HSE06 ΔSCF on r²SCAN geometries run on InGaZnO4 quenched into the amorphous state at 270 K ps⁻¹, O atom (neighbours Zn at 1.96 Å (which has 4 O), Zn at 2.02 Å (4 O), Zn at 2.06 Å (4 O), In at 2.22 Å (5 O)), defect-free quenched configuration #6 (remark: not checked against measurements; a learned potential made the glass) finished: O 1s core-level binding energy shift relative to the O average in the defect-free film = 0.14 eV
rev-vdW-DF2 run on (101)-oriented alpha-cristobalite SiO2 with 4.9 Q3 Si-OH surface sites per nm², band of the O-H stretch of OH bonded to Si (2 modes per cell) at the reacting site before the step Hf-O-H* + ZrCl4 → Hf-O-ZrCl3* + HCl (earlier: HfCl4 binds at O-H and loses Cl as HCl, then H2O replaces the grafted group's Cl with OH, releasing HCl (three times)), cell area 1.6 nm² finished: mean length of the bonds involved in the stretch = 0.975 Å